Computed values

At the r2SCAN level, a neutral P-on-As antisite in In3P2As (P63mc) (36-atom cell) shows an average outward displacement of the defect's nearest neighbors of -0.061 Å and a largest displacement of a host atom of 0.066 Å. According to r²SCAN+rVV10, a neutral W vacancy (site 3 of 4) in W4STe7 (Pm) (24-atom cell) has an average outward displacement of the defect's nearest neighbors of 0.018 Å and a largest displacement of a host atom of 0.536 Å. At the r2SCAN level, a neutral V(Ge) center in Lu5Ge3O (P6_3/mcm) (36-atom cell) shows an average outward displacement of the defect's nearest neighbors of -0.008 Å and a largest displacement of a host atom of 0.110 Å. At the r2SCAN level, a neutral V(Sc) center in In3Ir2Sc3 (P-62m) (24-atom cell) shows an average outward displacement of the defect's nearest neighbors of -0.045 Å and a largest displacement of a host atom of 0.191 Å. At the r2SCAN level, a neutral V(P) center in Li5PS (P4/mmm) (56-atom cell) shows an average outward displacement of the defect's nearest neighbors of 0.108 Å and a largest displacement of a host atom of 0.239 Å. According to r2SCAN, a neutral V(Ga) center (site 3 of 3) in Ga4Zn3Sr2Si (P-4m2) (30-atom cell) has an average outward displacement of the defect's nearest neighbors of -0.121 Å and a largest displacement of a host atom of 0.390 Å. At the r2SCAN level, a neutral V(Au) center in Ag3Au2 (C2/m) (30-atom cell) shows an average outward displacement of the defect's nearest neighbors of -0.035 Å and a largest displacement of a host atom of 0.057 Å. At the r2SCAN level, a neutral Ba vacancy in Ba2Pd6SiP (R-3m) (30-atom cell) shows an average outward displacement of the defect's nearest neighbors of -0.033 Å and a largest displacement of a host atom of 0.156 Å. According to r2SCAN, a neutral V(Ni) center in Ga2Cu2NiPdZr2 (P-4m2) (32-atom cell) has an average outward displacement of the defect's nearest neighbors of -0.048 Å and a largest displacement of a host atom of 0.127 Å. According to r2SCAN, a neutral V(Te) center (3-fold site) in SnTi4Te8 (I-4m2) (26-atom cell) has an average outward displacement of the defect's nearest neighbors of -0.211 Å and a largest displacement of a host atom of 0.260 Å. At the r2SCAN level, a neutral V(In) center in Sn2InCu (P4/mmm) (32-atom cell) shows an average outward displacement of the defect's nearest neighbors of -0.084 Å and a largest displacement of a host atom of 0.215 Å. At the HSE06 level, a neutral As(In) center (site 2 of 2) in Al2In2PAs3 (P3m1) (32-atom cell) shows an average outward displacement of the defect's nearest neighbors of 0.014 Å and a largest displacement of a host atom of 0.155 Å. At the r2SCAN level, a neutral V(Sn) center (next to 2 S and 4 Te) in SnHfS2Te2 (Cm) (36-atom cell) shows an average outward displacement of the defect's nearest neighbors of -0.136 Å and a largest displacement of a host atom of 1.067 Å. According to r2SCAN, a neutral V(Au) center in AlAuNb (I4mm) (27-atom cell) has an average outward displacement of the defect's nearest neighbors of -0.045 Å and a largest displacement of a host atom of 0.105 Å. At the r2SCAN level, a neutral V(Zn) center in ZnY4Se3 (I4/mmm) (32-atom cell) shows an average outward displacement of the defect's nearest neighbors of 0.101 Å and a largest displacement of a host atom of 0.117 Å. According to r2SCAN, a neutral V(Ga) center (site 2 of 2) in AlGa4InSb6 (Cm) (36-atom cell) has an average outward displacement of the defect's nearest neighbors of -0.258 Å and a largest displacement of a host atom of 0.286 Å. At the r2SCAN level, a neutral Ru(Ge) center (site 1 of 2) in Ru2LaBaGe2 (P4mm) (24-atom cell) shows an average outward displacement of the defect's nearest neighbors of -0.007 Å and a largest displacement of a host atom of 0.187 Å. According to r2SCAN, a neutral Sn(Ge) center (next to 4 Si) in Sn3Ge2Si7 (P3m1) (48-atom cell) has an average outward displacement of the defect's nearest neighbors of 0.119 Å and a largest displacement of a host atom of 0.163 Å. At the HSE06 level, a neutral V(O) center in NbBiBa2O6 (R-3) (30-atom cell) (remark: doubtful: a label or description may not fit the structure that was computed) shows an average outward displacement of the defect's nearest neighbors of 0.141 Å. At the r²SCAN+D3(BJ) level, a neutral S(Pt) center (site 4 of 5) in Pt5S4Se5Te (P3m1) (45-atom cell) shows an average outward displacement of the defect's nearest neighbors of 0.066 Å and a largest displacement of a host atom of 0.081 Å. At the r2SCAN level, a neutral Cu vacancy in TiRhCu2 (P4/mmm) (32-atom cell) shows an average outward displacement of the defect's nearest neighbors of -0.026 Å and a largest displacement of a host atom of 0.174 Å. At the r2SCAN level, a neutral V(O) center (site 3 of 3) in ZnMg5O6 (P-3m1) (48-atom cell) shows an average outward displacement of the defect's nearest neighbors of -0.037 Å and a largest displacement of a host atom of 0.121 Å. At the r²SCAN+D3(BJ) level, a neutral V(Se) center (site 7 of 7) in Ga4In4SSe7 (P1) (32-atom cell) shows an average outward displacement of the defect's nearest neighbors of -0.139 Å and a largest displacement of a host atom of 0.552 Å. At the r2SCAN level, a neutral V(S) center (next to 1 Cd and 5 Pb) in SnCdPb6S8 (P2/m) (32-atom cell) shows an average outward displacement of the defect's nearest neighbors of -0.072 Å and a largest displacement of a host atom of 0.312 Å. According to PBEsol, a neutral V(Te) center (next to 3 Ga and 3 In) in InGeGaTe3 (P3m1) (24-atom cell) has an average outward displacement of the defect's nearest neighbors of -0.213 Å and a largest displacement of a host atom of 1.509 Å. At the r2SCAN level, a neutral Ni(Bi) center in BiIn2Ni2 (P3m1) (30-atom cell) shows an average outward displacement of the defect's nearest neighbors of -0.199 Å and a largest displacement of a host atom of 0.654 Å. At the r2SCAN level, a neutral V(B) center in Pt2YbB (P6_222) (36-atom cell) shows an average outward displacement of the defect's nearest neighbors of -0.118 Å and a largest displacement of a host atom of 0.137 Å. According to r2SCAN, a neutral V(Ba) center (14-fold site) in Ba5Sb3 (P6_3/mcm) (32-atom cell) has an average outward displacement of the defect's nearest neighbors of -0.102 Å and a largest displacement of a host atom of 0.452 Å. At the r2SCAN level, a neutral Mg(Ca) center in MgCaRb2Sb2 (P-4m2) (24-atom cell) shows an average outward displacement of the defect's nearest neighbors of -0.123 Å and a largest displacement of a host atom of 0.123 Å. According to r2SCAN, a neutral Sn(Al) center (site 1 of 2) in SnAl3Hf12 (P4/mmm) (32-atom cell) has an average outward displacement of the defect's nearest neighbors of 0.027 Å and a largest displacement of a host atom of 0.042 Å. At the PBEsol level, a neutral Mn-on-Rh antisite in TaMnIrRh (I-4m2) (32-atom cell) shows an average outward displacement of the defect's nearest neighbors of -0.016 Å and a largest displacement of a host atom of 0.041 Å. At the r2SCAN level, a neutral Pb(Te) center in Pb2SeTe (Pmmn) (32-atom cell) shows an average outward displacement of the defect's nearest neighbors of 0.002 Å and a largest displacement of a host atom of 0.027 Å.